First-principles data

DFT-r2SCAN gives Nb2AuB2 (space group Cmmm) a σ_abs/V for a small spherical nanoparticle in water at λ = 400–700 nm of 13 μm²/μm³ and a σ_abs/V for a small spherical nanoparticle in water at λ = 700–1350 nm of 5.2 μm²/μm³.
DFT-r2SCAN predicts that La2Pt3ZnSi4 (space group P-4m2, tetragonal) has a σ_abs/V for a small spherical nanoparticle in water at λ = 400–700 nm of 17 μm²/μm³ and a σ_abs/V for a small spherical nanoparticle in water at λ = 700–1350 nm of 8.4 μm²/μm³.
DFT-r2SCAN predicts that Ti4CSb (space group C2/c) has a σ_abs/V for a small spherical nanoparticle in water at λ = 400–700 nm of 14 μm²/μm³ and a σ_abs/V for a small spherical nanoparticle in water at λ = 700–1350 nm of 4.9 μm²/μm³.
DFT-r2SCAN predicts that YSc3P4 (space group Cmmm, orthorhombic) has a σ_abs/V for a small spherical nanoparticle in water at λ = 400–700 nm of 13 μm²/μm³ and a σ_abs/V for a small spherical nanoparticle in water at λ = 700–1350 nm of 4.0 μm²/μm³.
r2SCAN+rVV10 gives TaNi2Te3 (space group P21/m, monoclinic) a σ_abs/V for a small spherical nanoparticle in water at λ = 400–700 nm of 12 μm²/μm³ and a σ_abs/V for a small spherical nanoparticle in water at λ = 700–1350 nm of 4.5 μm²/μm³.
DFT-r2SCAN gives AuCu3-type LaSn3 a σ_abs/V for a small spherical nanoparticle in water at λ = 400–700 nm of 13 μm²/μm³ and a σ_abs/V for a small spherical nanoparticle in water at λ = 700–1350 nm of 3.0 μm²/μm³.
r2SCAN+U predicts that Sr2FeTcO6 (space group I4/m, tetragonal) has a σ_abs/V for a small spherical nanoparticle in water at λ = 400–700 nm of 8.4 μm²/μm³ and a σ_abs/V for a small spherical nanoparticle in water at λ = 700–1350 nm of 2.7 μm²/μm³.
DFT-r2SCAN predicts that HfIn2 (space group Pnma) has a σ_abs/V for a small spherical nanoparticle in water at λ = 400–700 nm of 11 μm²/μm³ and a σ_abs/V for a small spherical nanoparticle in water at λ = 700–1350 nm of 5.0 μm²/μm³.
DFT-r2SCAN gives Pd3Au3Zn2 (space group P-62m, hexagonal) a σ_abs/V for a small spherical nanoparticle in water at λ = 400–700 nm of 21 μm²/μm³ and a σ_abs/V for a small spherical nanoparticle in water at λ = 700–1350 nm of 5.7 μm²/μm³.
DFT-r2SCAN predicts that Mg4Pd5Sn4 (space group R3m, rhombohedral) has a σ_abs/V for a small spherical nanoparticle in water at λ = 400–700 nm of 37 μm²/μm³ and a σ_abs/V for a small spherical nanoparticle in water at λ = 700–1350 nm of 2.1 μm²/μm³.
DFT-r2SCAN gives V5Mn4Fe (space group P4/mmm, tetragonal) a σ_abs/V for a small spherical nanoparticle in water at λ = 400–700 nm of 10 μm²/μm³ and a σ_abs/V for a small spherical nanoparticle in water at λ = 700–1350 nm of 6.0 μm²/μm³.
DFT-r2SCAN gives Zr4AlPN2 (space group P-6m2, hexagonal) a σ_abs/V for a small spherical nanoparticle in water at λ = 400–700 nm of 13 μm²/μm³ and a σ_abs/V for a small spherical nanoparticle in water at λ = 700–1350 nm of 4.8 μm²/μm³.
DFT-r2SCAN predicts that Sr2Pt4AuGe3 (space group P-4m2, tetragonal) has a σ_abs/V for a small spherical nanoparticle in water at λ = 400–700 nm of 24 μm²/μm³ and a σ_abs/V for a small spherical nanoparticle in water at λ = 700–1350 nm of 6.3 μm²/μm³.
DFT-r2SCAN gives Y2RhGa8 (space group P4/mmm, tetragonal) a σ_abs/V for a small spherical nanoparticle in water at λ = 400–700 nm of 12 μm²/μm³ and a σ_abs/V for a small spherical nanoparticle in water at λ = 700–1350 nm of 3.9 μm²/μm³.
DFT-r2SCAN gives Ca2Rh4InSb3 (space group P-4m2, tetragonal) a σ_abs/V for a small spherical nanoparticle in water at λ = 400–700 nm of 27 μm²/μm³ and a σ_abs/V for a small spherical nanoparticle in water at λ = 700–1350 nm of 6.0 μm²/μm³.
DFT-r2SCAN gives LaRu2AsN (space group Cmcm, orthorhombic) a σ_abs/V for a small spherical nanoparticle in water at λ = 400–700 nm of 14 μm²/μm³ and a σ_abs/V for a small spherical nanoparticle in water at λ = 700–1350 nm of 5.5 μm²/μm³.
DFT-r2SCAN gives Y3Zn11 (space group Immm, orthorhombic) a σ_abs/V for a small spherical nanoparticle in water at λ = 400–700 nm of 16 μm²/μm³ and a σ_abs/V for a small spherical nanoparticle in water at λ = 700–1350 nm of 4.5 μm²/μm³.
DFT-r2SCAN predicts that Ca2Pt4GaGe3 (space group P-4m2, tetragonal) has a σ_abs/V for a small spherical nanoparticle in water at λ = 400–700 nm of 29 μm²/μm³ and a σ_abs/V for a small spherical nanoparticle in water at λ = 700–1350 nm of 5.3 μm²/μm³.
DFT-r2SCAN predicts that Sc2CoPt (space group P4/mmm, tetragonal) has a σ_abs/V for a small spherical nanoparticle in water at λ = 400–700 nm of 16 μm²/μm³ and a σ_abs/V for a small spherical nanoparticle in water at λ = 700–1350 nm of 8.2 μm²/μm³.
r2SCAN+rVV10 predicts that CaTi8S16 (space group P-3m1, trigonal) has a σ_abs/V for a small spherical nanoparticle in water at λ = 400–700 nm of 16 μm²/μm³ and a σ_abs/V for a small spherical nanoparticle in water at λ = 700–1350 nm of 3.9 μm²/μm³.
DFT-r2SCAN predicts that AgAu3Sn (space group Cmcm) has a σ_abs/V for a small spherical nanoparticle in water at λ = 400–700 nm of 16 μm²/μm³ and a σ_abs/V for a small spherical nanoparticle in water at λ = 700–1350 nm of 3.1 μm²/μm³.
DFT-r2SCAN gives MgPdZn2 (space group I4/mmm) a σ_abs/V for a small spherical nanoparticle in water at λ = 400–700 nm of 15 μm²/μm³ and a σ_abs/V for a small spherical nanoparticle in water at λ = 700–1350 nm of 3.9 μm²/μm³.
DFT-r2SCAN predicts that Rb2PaO4 (space group I4/mmm, tetragonal) has a σ_abs/V for a small spherical nanoparticle in water at λ = 400–700 nm of 7.8 μm²/μm³ and a σ_abs/V for a small spherical nanoparticle in water at λ = 700–1350 nm of 2.1 μm²/μm³.
r2SCAN+rVV10 predicts that La4SnSe2S (space group Imma, orthorhombic) has a σ_abs/V for a small spherical nanoparticle in water at λ = 400–700 nm of 20 μm²/μm³ and a σ_abs/V for a small spherical nanoparticle in water at λ = 700–1350 nm of 14 μm²/μm³.
DFT-r2SCAN predicts that Am (space group Fm-3m) has a σ_abs/V for a small spherical nanoparticle in water at λ = 400–700 nm of 17 μm²/μm³ and a σ_abs/V for a small spherical nanoparticle in water at λ = 700–1350 nm of 5.2 μm²/μm³.
DFT-r2SCAN gives Ba2Au5Ge (space group Imm2, orthorhombic) a σ_abs/V for a small spherical nanoparticle in water at λ = 400–700 nm of 22 μm²/μm³ and a σ_abs/V for a small spherical nanoparticle in water at λ = 700–1350 nm of 7.3 μm²/μm³.
DFT-r2SCAN gives Ba2MgAu2 (space group Ibam) a σ_abs/V for a small spherical nanoparticle in water at λ = 400–700 nm of 42 μm²/μm³ and a σ_abs/V for a small spherical nanoparticle in water at λ = 700–1350 nm of 6.8 μm²/μm³.
r2SCAN+rVV10 predicts that TaIrTe4 (space group Cm) has a σ_abs/V for a small spherical nanoparticle in water at λ = 400–700 nm of 8.9 μm²/μm³ and a σ_abs/V for a small spherical nanoparticle in water at λ = 700–1350 nm of 2.9 μm²/μm³.
DFT-r2SCAN gives Ca3Pt3Al8 (space group C2/m, monoclinic) a σ_abs/V for a small spherical nanoparticle in water at λ = 400–700 nm of 17 μm²/μm³ and a σ_abs/V for a small spherical nanoparticle in water at λ = 700–1350 nm of 4.5 μm²/μm³.
DFT-r2SCAN gives ordered YAuGe0.5Si0.5 (space group P3m1, trigonal) a σ_abs/V for a small spherical nanoparticle in water at λ = 400–700 nm of 18 μm²/μm³ and a σ_abs/V for a small spherical nanoparticle in water at λ = 700–1350 nm of 1.9 μm²/μm³.
DFT-r2SCAN predicts that RhPd4Al5 (space group P4/mmm, tetragonal) has a σ_abs/V for a small spherical nanoparticle in water at λ = 400–700 nm of 32 μm²/μm³ and a σ_abs/V for a small spherical nanoparticle in water at λ = 700–1350 nm of 2.8 μm²/μm³.
DFT-r2SCAN gives TaZnAl4 (space group Pmmm, orthorhombic) a σ_abs/V for a small spherical nanoparticle in water at λ = 400–700 nm of 8.2 μm²/μm³ and a σ_abs/V for a small spherical nanoparticle in water at λ = 700–1350 nm of 3.3 μm²/μm³.